Simulation summary

compound, symmetry, system, theory, remark, result
wurtzite GaN, P63mc, "interstitial W, charge +1, spin 1/2, about Cs symmetry, nucleus: N with 3 Ga at 1.96 to 2.00 Å and 1 W at 2.15 Å, 2.15 Å from the atom with the most spin, mean of 2 alike", HSE, -, a_iso(¹⁴N) 4.09 MHz; dipolar hyperfine coupling T of ¹⁴N (A∥ = A_iso + 2T) 3.42 MHz; quadrupolar coupling constant CQ for nitrogen-14 -0.91 MHz; electric field gradient asymmetry parameter 0.39; Voronoi spin population of the atom 0.066 electrons; s-orbital spin population in the atom's PAW sphere 0.002 electrons
AlN, -, "(H(i) + Ti(Al)) complex, charge -1, spin 1/2, about Cs symmetry, nucleus: N with 3 Al at 1.85 to 1.87 Å and 1 Ti at 2.09 Å, 2.09 Å from the atom with the most spin", PBEsol on HSE06 geometries, -, a_iso(¹⁴N) -2.93 MHz; dipolar hyperfine coupling T of ¹⁴N (A∥ = A_iso + 2T) 1.01 MHz; quadrupolar coupling constant CQ for nitrogen-14 0.55 MHz; Voronoi spin population of the atom 0.023 electrons
BN, "F-43m, No. 216", "(V(N) + Mg(B)) complex, charge -1, spin 1/2, about Cs symmetry, nucleus: N with 4 B at 1.54 to 1.58 Å, 1.54 Å from the atom with the most spin, mean of 2 alike", r2SCAN on HSE06 geometries, in a test radical the isotropic part was over 25% off the all-electron value, a_iso(¹⁴N) 8.12 MHz; dipolar hyperfine coupling T of ¹⁴N (A∥ = A_iso + 2T) 1.83 MHz
beta-Si3N4, P63/m, "O on N's site next to Si on N's site, charge -1, spin 1/2, on the N site with 3 Si at a mean 1.74 Å and the N site with 3 Si at a mean 1.74 Å, about C1 symmetry, nucleus: N with 3 Si at 1.65 to 1.75 Å, 1.75 Å from the atom with the most spin", DD-PBE0 on HSE06 geometries, -, a_iso(¹⁴N) 9.04 MHz; dipolar hyperfine coupling T of ¹⁴N (A∥ = A_iso + 2T) 1.90 MHz; quadrupolar coupling constant CQ for nitrogen-14 -1.94 MHz; Voronoi spin population of the atom 0.039 electrons
Si2N2O, Cmc21, "C on N's site next to P on Si's site, charge +1, spin 1/2, about C1 symmetry, nucleus: N with 3 Si at 1.71 to 1.74 Å, 2.84 Å from the atom with the most spin", DD-PBE0 on HSE06 geometries, -, a_iso(¹⁴N) 5.65 MHz; dipolar hyperfine coupling T of ¹⁴N (A∥ = A_iso + 2T) 1.59 MHz; quadrupolar coupling constant CQ for nitrogen-14 -2.19 MHz; Voronoi spin population of the atom 0.028 electrons